indium gallium oxide (amorphous, 1 In per 2 Ga), Ga atom (bonded to 4 O; 2.62 Å from the defect) at an O vacancy holding one H (charge +1; as H on metal; the missing O was bonded to 3 Ga; nearest metals Ga at 1.9 Å, Ga at 1.9 Å, Ga at 2.6 Å, In at 3.2 Å and Ga at 3.3 Å) by HSE06 on r²SCAN geometries (remark: such values missed their lab check; a learned potential made the glass) => ⁷¹Ga NMR quadrupolar coupling parameter C_Q 14.3 MHz
amorphous Ga-Zn oxide (Ga:Zn = 5:1), Ga atom (bonded to 5 O; to 4 O without the defect; 2.47 Å from the defect) at an O vacancy (charge +2; the missing O was bonded to 2 Ga and 1 Zn; nearest metals Ga at 2.1 Å, Ga at 2.5 Å, Zn at 2.6 Å, Ga at 2.9 Å and Ga at 3.3 Å) by r2SCAN meta-GGA (remark: such values missed their lab check; a learned potential made the glass; includes a lasting rearrangement of the glass) => ⁷¹Ga NMR quadrupolar coupling parameter C_Q 9.2 MHz, quadrupolar asymmetry 0.82
amorphous Ga₂O₃, Ga atom (bonded to 5 O; to 6 O without the defect; 1.75 Å from the defect) at an O vacancy (charge 0; the missing O was bonded to 3 Ga; nearest metals Ga at 1.6 Å, Ga at 1.7 Å, Ga at 1.8 Å, Ga at 3.2 Å and Ga at 3.4 Å) by r2SCAN meta-GGA (remark: such values missed their lab check; a learned potential made the glass) => ⁷¹Ga NMR quadrupolar coupling parameter C_Q -10.0 MHz, quadrupolar asymmetry 0.79
amorphous InGaZnO_x (In/Ga/Zn molar ratio 2/1/3), Ga atom (bonded to 5 O; 3.93 Å from the defect) at an O vacancy holding two H (charge 0; as two H on metals; the missing O was bonded to 4 In; nearest metals In at 2.2 Å, In at 2.3 Å, In at 2.4 Å, In at 2.8 Å and Zn at 3.0 Å) by r2SCAN meta-GGA (remark: such values missed their lab check; a learned potential made the glass) => ⁷¹Ga NMR quadrupolar coupling parameter C_Q -5.9 MHz, quadrupolar asymmetry 0.73
amorphous InGaZnO_x (In/Ga/Zn molar ratio 1/3/2), Ga atom (bonded to 4 O; to 5 O without the defect; 2.30 Å from the defect) at an O vacancy (charge 0; the missing O was bonded to 2 Ga and 2 Zn; nearest metals Zn at 1.5 Å, Ga at 1.5 Å, Zn at 2.3 Å, Ga at 2.3 Å and Ga at 3.5 Å) by LAK on r²SCAN geometries (remark: such values missed their lab check; a learned potential made the glass) => ⁷¹Ga NMR quadrupolar coupling parameter C_Q 21.4 MHz
amorphous InGaZnO_x (In/Ga/Zn molar ratio 1/4/1), Ga atom (bonded to 5 O at 1.87 to 2.06 Å), defect-free quenched configuration #6 by r²SCAN with semicore states (remark: such values missed their lab check; a learned potential made the glass) => ⁷¹Ga NMR quadrupolar coupling parameter C_Q -12.6 MHz
gallium zinc oxide (amorphous, 1 Ga per 1 Zn), Ga atom (bonded to 4 O; 1.98 Å from the defect) at an O vacancy (charge 0; the missing O was bonded to 2 Ga and 1 Zn; nearest metals Ga at 1.4 Å, Zn at 1.8 Å, Ga at 2.0 Å, Zn at 3.1 Å and Zn at 3.2 Å) by HSE06 on r²SCAN geometries (remark: such values missed their lab check; a learned potential made the glass) => ⁷¹Ga NMR quadrupolar coupling parameter C_Q 30.2 MHz
indium gallium oxide (amorphous, 2 In per 1 Ga), Ga atom (bonded to 5 O; 3.83 Å from the defect) (the lower in coupling of 2 such) at interstitial H (charge -1; as H on metal; nearest metals Ga at 1.8 Å, In at 1.9 Å, Ga at 2.5 Å, Ga at 2.9 Å and Ga at 3.1 Å) by r2SCAN meta-GGA (remark: such values missed their lab check; a learned potential made the glass; usually not the lowest form at this charge) => ⁷¹Ga NMR quadrupolar coupling parameter C_Q 12.3 MHz, quadrupolar asymmetry 0.80